Computed values

At the rSCAN level, BiSbGa2O6 (space group Cm) shows a hole mass (harmonic mean over directions) of 1.295 m_e.
According to r2SCAN+rVV10, Ge₂Bi₂Se₅ (space group Cm, monoclinic) has a hole mass (harmonic mean over directions) of 0.378 m_e.
At the r2SCAN level, Hg₂MgSe₃ (space group Cm, monoclinic) shows a hole mass (harmonic mean over directions) of 0.127 m_e, a shear modulus (Hill average) of 14.64 GPa, a Young's modulus (Hill average) of 39.97 GPa, a Poisson's ratio (Hill average) of 0.365, a longitudinal speed of sound in a polycrystal of 3.272 km/s and a transverse speed of sound in a polycrystal of 1.506 km/s.
At the mBEEF level, a freestanding sheet of InAgP₂Se₆ (space group P3̄1c, trigonal) (2 layers) shows a hole mass (harmonic mean over directions) of 0.688 m_e.
According to OFR2, CuInSe2 (space group I-42m) has a hole mass (harmonic mean over directions) of 2.399 m_e. In the lab, CuInSe2 (chalcopyrite, I-42d) shows a hole mass of 0.72 m_e (Burstein-Moss shift).
According to LDA, YNbSe4 (space group I41/a) (remark: doubtful: the gap is so narrow that the bands may be inverted) has a hole mass (harmonic mean over directions) of 0.634 m_e.
According to HSE06+D3, Hf₃S₅Se (space group Cm, monoclinic) has a hole mass (harmonic mean over directions) of 0.343 m_e.
According to GLLB-SC, a freestanding sheet of Pt₂HfS₂Se₄ (space group C2/m, monoclinic) (2 layers) has a hole mass (harmonic mean over directions) of 0.790 m_e.